DFT results

HSE06 predicts that Ba6Cu3Ge4Li7MgS24Si2 in P1 has a calculated bandgap energy of 3.20 eV.
GGA-PBEsol predicts that HfNb4C3NH in Cm has a magnetic moment of 0.00 μB/atom.
r2SCAN+rVV10 predicts that the (10-12) face of Re2Sc2Ta2W3 in P-3m1 has a workfunction of 3.80 eV.
r2SCAN+U gives LaCuO3 in R-3c a G of 70 GPa and a Young's modulus E of 186 GPa.